crystal & space group & theory & vibrationally corrected r²SCAN volume at 300 K [Å3/atom] \\
\hline
Na$_{7}$AuSc$_{6}$O$_{14}$ & P-1, No. 2 & r2SCAN, at 300 K with vibrations & 12.05 \\